When the gas-phase dissociative ionization e⁻ + PH(NEtMe)2 → P(NEtMe)2 + H⁺ + 2 e⁻ is calculated with ωB97M-V//ωB97X-D3(BJ) (remark: not checked against measurements), the reaction threshold energy from thermochemistry at 0 K is 16.69 eV.